DFT results

HSE06 hybrid DFT predicts that CsTbZnO3 [Cmcm, no. 63] (remark: 4f levels left out) has a computed bandgap of 4.5 eV.

r2SCAN meta-GGA gives an Y12Ni6In(321) slab [Im-3, no. 204] a work function Φ of 3.3 eV.

r²SCAN+U predicts that Cu2CoSiO5 [C2/m, no. 12] (remark: with a line 91% as strong at 882 cm⁻¹) has a ν (strongest IR line) of 934 cm⁻¹.

G₀W₀@r²SCAN (with r²SCAN's spin-orbit coupling added) predicts that In6WO12 [R-3, no. 148] has a computed spin-orbit-corrected G0W0 minimum direct gap of 3.96 eV and a computed difference between the direct and fundamental band gaps (G0W0+SOC) of 0.10 eV.

r2SCAN meta-GGA predicts that Mn6Co5Ge [P3m1, no. 156] has a maximum local magnetic moment of 3.25 μ_B, a magnetic polarization J of 1.54 T, a magnitude of the spin polarisation of the Fermi-level density of states of 100 % and a magnetic energy difference ΔE = E_other − E_FM (lowest-energy other order) of -73 meV per magnetic atom.

r2SCAN meta-GGA predicts that a PrRh6Ge4(20-21) slab [P-6m2, no. 187] has an E_surf of 1.6 J/m2.

r2SCAN meta-GGA predicts that a Ni2Ge(11-20) slab [P63/mmc, no. 194] (spin-unpolarized) has a work function Φ of 4.9 eV.

r2SCAN meta-GGA gives ThCr2Si2-type SmCo2P2 (remark: 4f moments left out; the magnetic order is undecided) a total magnetic moment per atom of 0.3 μ_B/atom.